Calculated properties

According to DFT-HSE06, an O-vacancy complex with 2 N in place of 2 neighboring O, near the interface between amorphous HfO₂ and the amorphous InGa₃Zn₂O₈ beneath it (at a depth of 0.2 Å in amorphous HfO₂ from interface 1) (remark: one site in one model; shallow levels aren't counted; includes a wider rearrangement of the stack; the defect moves or rebonds away from this site; a nearby site is lower; a lower state of another sort isn't counted; a more oxidized form may be more stable) has a lowest-formation-energy charge state with the Fermi level at the valence band edge of amorphous InGa₃Zn₂O₈ of 6 e.
At the DFT-HSE06 level, near-interface Cu_Ga in an a-Al₂O₃/a-InGa₃Zn₂O₈ stack (distance to interface 1 = 0.4 Å, in a-InGa₃Zn₂O₈, O coordination number 4) (remark: one site in one model; shallow levels aren't counted; includes a wider rearrangement of the stack; a broken-symmetry spin state; its depth differs with its charge) shows a lowest-formation-energy charge state with the Fermi level at the valence band edge of amorphous InGa₃Zn₂O₈ of 4 e and a stable defect charge for the Fermi level at the bottom of the conduction band of amorphous InGa₃Zn₂O₈ of -2 e.